First-principles data

## gaseous IrCl(NH2), name: amidochloroiridium
B2GP-PLYP-D3(BJ)//ωB97X-D3(BJ) results
remark: not checked against measurements
vertical detachment energy of the anion: 2.47 eV

## gaseous BCl2(OSiMe3), name: dichloro(trimethylsiloxy)borane
PBE0-D3(BJ)//ωB97X-D3(BJ) results
remark: not checked against measurements; the ion is at best metastable
vertical detachment energy of the anion: 1.61 eV

## gaseous RuO(OH)2, name: dihydroxooxoruthenium
r2SCAN-D4//ωB97X-D3(BJ) results
remark: not checked against measurements
vertical detachment energy of the anion: 1.97 eV

## gaseous Ti(OtBu), name: (tert-butoxo)titanium
CCSD(T)//ωB97X-D3(BJ) results
remark: not checked against measurements
vertical detachment energy of the anion: 0.98 eV

## gaseous RhCp(CNMe), name: (cyclopentadienyl)(methyl isocyanide)rhodium
B2GP-PLYP-D3(BJ)//ωB97X-D3(BJ) results
remark: not checked against measurements; spin-contaminated
vertical detachment energy of the anion: 1.67 eV

## gaseous RhCl(NH2), name: amidochlororhodium
ωB97M-V//ωB97X-D3(BJ) results
remark: not checked against measurements
vertical detachment energy of the anion: 2.51 eV

## gaseous CH2NMe2, name: dimethylaminomethyl radical
PBE0-D3(BJ)//ωB97X-D3(BJ) results
remark: not checked against measurements; the ion is at best metastable
vertical detachment energy of the anion: 0.09 eV

## gaseous CoH, name: cobalt monohydride
B2GP-PLYP-D3(BJ)//ωB97X-D3(BJ) results
remark: not checked against measurements; a ground state's spin is unsure; spin-contaminated; an electronic state is unsure
vertical detachment energy of the anion: 0.79 eV

## gaseous ZrF4(PMe3), name: tetrafluoro(trimethylphosphine)zirconium
ωB97M-V//ωB97X-D3(BJ) results
remark: not checked against measurements; the ion is at best metastable
vertical detachment energy of the anion: 0.88 eV

## gaseous Au(CO), name: carbonylgold
ωB97M-V//ωB97X-D3(BJ) results
remark: not checked against measurements; unsure, as CCSD(T) disagrees
vertical detachment energy of the anion: 1.89 eV

## gaseous ZrMeF, name: fluoro(methyl)zirconium
B2GP-PLYP-D3(BJ)//ωB97X-D3(BJ) results
remark: not checked against measurements; spin-contaminated
vertical detachment energy of the anion: 0.81 eV

## gaseous AcOnBu, name: butyl acetate
B2GP-PLYP-D3(BJ)//ωB97X-D3(BJ) results
remark: not checked against measurements; not a one-electron transition, so may not be a spectrum's first strong band; the ion is at best metastable
anion VDE (anion is a weakly bound complex of fragments): 4.00 eV